At the r2SCAN+rVV10 level, C13H11CuNO4 [Cc] shows a mean Bader basin volume (N) of 11.9 Å³, a mean Bader basin volume (H) of 5.6 Å³, a mean Bader basin volume (Cu) of 10.7 Å³, a mean Bader basin volume (C) of 9.7 Å³ and a mean Bader basin volume (O) of 14.7 Å³.
According to r²SCAN, Sr3Mg11 [Immm] has a mean Bader basin volume (Sr) of 23.9 Å³ and a mean Bader basin volume (Mg) of 30.8 Å³.
At the r²SCAN level, RbCuUS4 [P-1] shows a mean Bader basin volume (Rb) of 28.4 Å³, a mean Bader basin volume (Cu) of 12.8 Å³, a mean Bader basin volume (U) of 18.3 Å³ and a mean Bader basin volume (S) of 27.4 Å³.
At the r2SCAN+rVV10 level, CsAgCl2 [Cmcm] shows a mean Bader basin volume (Cs) of 36.0 Å³, a mean Bader basin volume (Ag) of 21.4 Å³ and a mean Bader basin volume (Cl) of 29.2 Å³.
According to r²SCAN, F4Na2Pb [Fd-3m] has a mean Bader basin volume (Na) of 8.1 Å³, a mean Bader basin volume (Pb) of 26.3 Å³ and a mean Bader basin volume (F) of 17.7 Å³.
At the r²SCAN level, Ir2MnW [I4/mmm] shows a mean Bader basin volume (W) of 13.2 Å³, a mean Bader basin volume (Mn) of 9.7 Å³ and a mean Bader basin volume (Ir) of 17.1 Å³.
According to r2SCAN+U, HgIn2NpI6 [R3] has a mean Bader basin volume (Hg) of 47.4 Å³, a mean Bader basin volume (In) of 32.7 Å³, a mean Bader basin volume (Np) of 21.4 Å³ and a mean Bader basin volume (I) of 52.7 Å³.
At the r²SCAN level, Sb3Sc2Zr3 [P63/mcm] shows a mean Bader basin volume (Sc) of 12.1 Å³, a mean Bader basin volume (Zr) of 19.6 Å³ and a mean Bader basin volume (Sb) of 31.8 Å³.
At the r²SCAN level, AsO24P6Ta3 [R3] shows a mean Bader basin volume (Ta) of 8.9 Å³, a mean Bader basin volume (As) of 11.0 Å³, a mean Bader basin volume (P) of 2.8 Å³ and a mean Bader basin volume (O) of 16.4 Å³.
According to r²SCAN, B2GaNb2Ru5 [P4/mbm] has a mean Bader basin volume (Nb) of 12.7 Å³, a mean Bader basin volume (Ru) of 15.4 Å³, a mean Bader basin volume (Ga) of 11.3 Å³ and a mean Bader basin volume (B) of 7.1 Å³.
At the r²SCAN level, RhRuSbZn [F-43m] shows a mean Bader basin volume (Ru) of 16.5 Å³, a mean Bader basin volume (Rh) of 16.4 Å³, a mean Bader basin volume (Zn) of 10.8 Å³ and a mean Bader basin volume (Sb) of 16.1 Å³.
According to r2SCAN+U, Mn3NiO8 [R-3m] has a mean Bader basin volume (Ni) of 6.7 Å³, a mean Bader basin volume (Mn) of 6.8 Å³ and a mean Bader basin volume (O) of 12.7 Å³.
According to r²SCAN, LaSc5 [Cm] has a mean Bader basin volume (La) of 36.0 Å³ and a mean Bader basin volume (Sc) of 24.0 Å³.
According to r²SCAN, GdYF6 [P-6] has a mean Bader basin volume (Gd) of 13.3 Å³, a mean Bader basin volume (Y) of 11.6 Å³ and a mean Bader basin volume (F) of 13.5 Å³.
At the r²SCAN level, Sr3Ag3Al2 [Pnma] shows a mean Bader basin volume (Sr) of 22.1 Å³, a mean Bader basin volume (Ag) of 36.5 Å³ and a mean Bader basin volume (Al) of 21.7 Å³.
According to r²SCAN, HfNi3Pt4 [I4/mmm] has a mean Bader basin volume (Hf) of 11.3 Å³, a mean Bader basin volume (Ni) of 10.6 Å³ and a mean Bader basin volume (Pt) of 17.5 Å³.
According to r²SCAN, Ac2O6SnZn [P21/c] has a mean Bader basin volume (Zn) of 8.6 Å³, a mean Bader basin volume (Ac) of 20.6 Å³, a mean Bader basin volume (Sn) of 9.5 Å³ and a mean Bader basin volume (O) of 12.9 Å³.
According to r2SCAN+U, BaFe2O4 (barium monoferrite) [Cmc21] has a mean Bader basin volume (Ba) of 24.7 Å³, a mean Bader basin volume (Fe) of 9.8 Å³ and a mean Bader basin volume (O) of 16.2 Å³.
According to r²SCAN, AuHfN [Pmmn] has a mean Bader basin volume (Au) of 22.9 Å³, a mean Bader basin volume (Hf) of 11.5 Å³ and a mean Bader basin volume (N) of 13.5 Å³.
According to r²SCAN, AlBa2In2 [C2/m] has a mean Bader basin volume (Ba) of 32.5 Å³, a mean Bader basin volume (In) of 42.1 Å³ and a mean Bader basin volume (Al) of 26.4 Å³.
At the r²SCAN level, Fe6ScSi6 [P6/mmm] shows a mean Bader basin volume (Sc) of 10.1 Å³, a mean Bader basin volume (Fe) of 11.1 Å³ and a mean Bader basin volume (Si) of 14.3 Å³.
According to r²SCAN, Ba4Ag2Zn [I4/mmm] has a mean Bader basin volume (Ba) of 35.3 Å³, a mean Bader basin volume (Ag) of 43.3 Å³ and a mean Bader basin volume (Zn) of 42.6 Å³.
At the r2SCAN+U level, F8NaNp2 [C2/m] shows a mean Bader basin volume (Na) of 8.4 Å³, a mean Bader basin volume (Np) of 15.9 Å³ and a mean Bader basin volume (F) of 12.4 Å³.
At the r2SCAN+rVV10 level, Cl9Cs3Nb2 [P63/mmc] shows a mean Bader basin volume (Cs) of 35.6 Å³, a mean Bader basin volume (Nb) of 13.0 Å³ and a mean Bader basin volume (Cl) of 30.0 Å³.